Tl2SrTe2 [P-3m1]; rev-vdW-DF2; enthalpy of formation -0.84 eV/atom
Cs6PdH2 [P-3m1]; r2SCAN+rVV10; enthalpy of formation -0.15 eV/atom